[HSE06-D3(BJ)//r2SCAN+rVV10 with a ωB97M-V cluster correction] α-quartz SiO₂(0001) slab at a geminal hydroxyl coverage of 9.7 OH/nm², etch step (*O)2SiF2 + H2O(g) + H2O(g) → (*O)SiF2(OH) + *OH + H2O(g) (H2O breaking the Si-O back bond, with a second H2O as the proton's relay), 1.44 nm² cell (remark: not checked against measurements): co-adsorption energy of both molecules before reaction (negative if bound) = -1.16 eV, reaction energy (from the separated reactants to the separated products) = 0.07 eV, reaction energy (from the separated reactants to the adsorbed products, before desorption) = -0.52 eV
[r2SCAN ΔSCF] amorphous oxide with a metal composition of In:Ga:Zn = 1:3:2, O atom (of a hydroxyl; neighbours Ga at 1.89 Å (which has 4 O), Zn at 2.19 Å (5 O); H at 0.966 Å; 0.97 Å from the defect) at interstitial H (charge -1; as a hydroxyl; nearest metals Ga at 2.4 Å, Zn at 2.7 Å, Ga at 2.9 Å, In at 3.1 Å and In at 3.2 Å) (remark: a learned potential made the glass; metals trap two of the electrons, and in HSE06 such forms are almost never as stable as charge +1; includes a lasting rearrangement of the glass; without the cell's charged background, about 0.2 eV higher per unit of positive charge): core-level O 1s binding-energy shift (relative to its element's mean in the defect-free film) = 0.44 eV
[RPBE] an O vacancy near the interface of amorphous ZrO2 on amorphous SiO2, 0.3 Å into the amorphous ZrO2 from interface 1, total charge 0, reaction: the O vacancy + H2 → 2 H on its cations (remark: one path at one site in one model; the H2 is bound to the site; may include a change elsewhere in the stack; the reactants have a lower arrangement; not checked against measurements): energy of the initial state relative to the neutral site alone and H2 in the gas = 0.92 eV
[CCSD(T)//ωB97X-D3(BJ)] the gas-phase ion-pair formation e⁻ + C2H5Br → CH2BrCH2⁺ (rearranged) + H⁻ + e⁻, parent molecule: bromoethane (remark: not checked against measurements): thermochemical threshold energy at 0 K = 11.12 eV
[HSE06-D3//r2SCAN+rVV10] TiCl4 adsorbed on fluorinated α-Al2O3(0001), with 15.3 bridging F per nm², coverage 0.73 per nm², intact (remark: not checked against measurements): adsorption energy (negative if bound) = -0.51 eV
[ωB97X-D3(BJ)] gaseous HfCp(NMe2)2⁺, singlet, cation of: (cyclopentadienyl)bis(dimethylamido)hafnium: zero-point energy = 6.821 eV
[PBEsol on r2SCAN geometries] an extra Ga atom in amorphous Si4O5N2, charge +1, Fermi level at mid-gap, mean over cells' lowest sites (remark: not checked against measurements; a learned potential made the glass): solution energy (against bulk Ga) = 1.00 eV, solution energy (against a free Ga atom) = -2.06 eV
[HSE06 on r2SCAN geometries] amorphous In-Zn oxide (In:Zn = 1:5), O atom (bonded to 1 In and 3 Zn; 3.27 Å from the defect) at an O vacancy (charge +2; the missing O was bonded to 3 In; nearest metals In at 2.1 Å, In at 2.3 Å, In at 2.9 Å, Zn at 2.9 Å and Zn at 3.1 Å) (remark: such values missed their lab check; a learned potential made the glass; includes a lasting rearrangement of the glass): quadrupole coupling C_Q of ¹⁷O = 1.90 MHz
[rev-vdW-DF2] Ru(dmpd)2 adsorbed on Ru(0001), dmpd: 2,4-dimethylpentadienyl: zero-point energy change on adsorption = -0.11 eV, net Bader charge on the adsorbate = -0.02 e, work function change on adsorption (one adsorbate per 1.59 nm²) = -1.29 eV, highest harmonic wavenumber of the adsorbate = 3121 cm-1
[r2SCAN with spin–orbit coupling] hexagonal LaAu₂ (No. 191), r2SCAN structure (remark: the lattice has imaginary phonons at 295 K in one or more functionals): mean Fermi velocity = 5.96 ×10⁵ m/s
[ωB97M-V with measured sublimation enthalpies] reaction Rh(MeCp)(chd)(g) + 1/4 CH3CH2OH(g) → Rh(s) + C6H6(g) + 1/4 CH2CO(g) + 3 C2H2(g) + 2 H2(g), chd: 1,3-cyclohexadiene (remark: this method missed its lab check): reaction enthalpy at 298 K = 6.17 eV
[HSE06 on r2SCAN geometries] amorphous oxide with a metal composition of In:Ga:Zn = 1:2:1, O atom (bonded to 2 In and 2 Ga; 3.66 Å from the defect) at an O vacancy holding one H (charge +1; as H on metal; the missing O was bonded to 1 In, 2 Ga and 1 Zn; nearest metals Ga at 1.8 Å, In at 2.0 Å, Ga at 2.5 Å, Zn at 2.6 Å and Ga at 3.7 Å) (remark: such values missed their lab check; a learned potential made the glass): quadrupole coupling C_Q of ¹⁷O = 2.38 MHz